| Formula | Case | Functional | Remark | Harmonic vibrational frequency of the band's lowest mode [cm⁻¹] | ω_harm (highest mode of the band) [cm⁻¹] |
|---|---|---|---|---|---|
| α-cristobalite SiO2(101) with 4.9 single silanols per nm² | band of the C-H stretch of CH bonded to two C and Ru (5 modes per cell) at the reacting site before the step O-Ru(C5H5)(CO)2* + H2O → O-Ru(OH)(CO)2* + CpH (earlier: RuCpEt(CO)2 binds at O-H and loses Et as C2H6), 1.6 nm² cell | r2SCAN+rVV10 | such values missed their lab check in r2SCAN+rVV10 | 3217 | 3245 |